DFT results

* wurtzite AlN, B$_{\mathrm{Al}}$-V$_{\mathrm{N}}$ complex, net magnetization 1 μB (q = 0), 0 μB (q = -1): HSE06 (remark: a lower electronic state was found; one vibration describes it poorly; such values missed their lab check) Huang Rhys factor (charge 0, from the geometry of charge -1) 25, effective phonon energy (charge 0, along the 0/-1 configuration coordinate) 71 meV, Huang Rhys factor (charge -1, from the geometry of charge 0) 23, effective phonon energy (charge -1, along the 0/-1 configuration coordinate) 50 meV, emission width at 0 K (hole capture at charge -1) 0.49 eV
* amorphous oxide of Ga and Zn in the atomic ratio 1:1, mean spectrum of 8 random O atoms, defect-free, melt-quenched sample 1, broadened by 1 eV, energy scale aligned to the experimental peak of ZnO: r2SCAN with half a core hole (remark: such values missed their lab check; a learned potential made the glass) onset of the O K-edge absorption (where the cross-section reaches 0.25 Mb) 532.32 eV, centroid of the O K-edge absorption (over 528 to 548 eV) 539.08 eV, peak energy of the O K-edge absorption (the only peak) 535.2 eV
* the aqueous cleavage of the Zr-O bond of ZrF3-OSi(OH)3 (a cluster model of a silicate of Zr) by HF, 3 further explicit waters, etchant at 1 mol/L, a path on which the metal first binds the new group: ωB97M-V/SMD//B3LYP-D4 (remark: this method missed its lab check; the metal has fewer neighbors than in many solids, so may react far more easily than its film; the metal may hold too few waters; ωB97M-V's barriers on metals are below measured ones; forms with a further bridge, which can be much lower, were left out) gas-phase electronic part of the Gibbs energy barrier at 25 °C 90.9 kJ/mol, continuum solvation part of the Gibbs energy barrier at 25 °C -62.0 kJ/mol, zero-point part of the Gibbs energy barrier at 25 °C 1.1 kJ/mol, thermal enthalpy part of the Gibbs energy barrier at 25 °C -0.1 kJ/mol, entropic (-TΔS) part of the Gibbs energy barrier at 25 °C 1.0 kJ/mol
* amorphous In-Ga-Zn-O (In:Ga:Zn = 2:1:1), O atom (bonded to 2 In and 1 Ga; 3.75 Å from the defect) at interstitial H (charge -1; as a hydroxyl; nearest metals Zn at 2.6 Å, Ga at 2.7 Å, In at 2.7 Å, In at 2.7 Å and Zn at 3.1 Å): HSE06 on r2SCAN geometries (remark: such values missed their lab check; a learned potential made the glass; it may ionize in a larger cell; metals trap two of the electrons, and in HSE06 such forms are almost never as stable as charge +1) quadrupole coupling C_Q of ¹⁷O 5.21 MHz
* C2H5 adsorbed on Ru(0001) precovered with 1.9 (MeCp) per nm², 1.59 nm² cell: optB88-vdW//rev-vdW-DF2 (remark: the same calculation in rev-vdW-DF2 missed its lab check on clean surfaces) formation energy (against CH4(g) and H2(g)) 0.98 eV
* amorphous In-Ga-Zn-O (In:Ga:Zn = 1:3:2), Zn atom (bonded to 5 O; 3.56 Å from the defect) at interstitial H (charge -1; as H on metal; nearest metals Zn at 1.7 Å, Zn at 1.7 Å, Ga at 2.6 Å, Ga at 3.0 Å and Zn at 3.6 Å): r2SCAN (remark: such values missed their lab check; a learned potential made the glass; usually not the lowest form at this charge) quadrupole coupling C_Q of ⁶⁷Zn -19.4 MHz, field-gradient asymmetry η 0.83
* InP (No. 216), periodically ordered alloy containing 1 N_P per 8 P lattice sites, In$_{8}$P$_{7}$N (F$\bar{4}$3m), uncharged cell, stretched in the [111] direction with all other strains free to relax: PBEsol (remark: past the peak, where the crystal may have given way) true tensile stress (at 11.9% tensile strain) 7.70 GPa
* reaction CCCC* → 2 C2* on Sc/Si-terminated ScSi(010) (axes c < a < b): optB88-vdW//rev-vdW-DF2 (remark: the same calculation in rev-vdW-DF2 missed its lab check) activation barrier from the adsorbed reactant 0.87 eV